| formula | system | functional | remark | dimensionless Huang–Rhys coupling constant S for the defect relaxing in charge state +3 from its charge +2 geometry | ħω_eff, charge state q = +3, along the +3/+2 configuration coordinate [meV] | dimensionless Huang–Rhys coupling constant S for the defect relaxing in charge state +2 from its charge +3 geometry | ħω_eff, charge state q = +2, along the +3/+2 configuration coordinate [meV] | emission FWHM at 0 K for electron capture in charge state +3 [eV] | FWHM at 0 K of the luminescence from hole capture by a centre of charge +2 [eV] |
|---|---|---|---|---|---|---|---|---|---|
| alpha-quartz SiO2 | oxygen divacancy (Vac_O–Vac_O), μ_tot(q = +3) = 1 μB, μ_tot(q = +2) = 0 μB, q = +2 in a metastable atomic configuration | DD-r2SCAN | one charge is never the lowest (negative U); an unsure charge correction; one vibration describes it poorly; such values missed their lab check | 32 | 57 | 95 | 27 | 0.53 | 0.55 |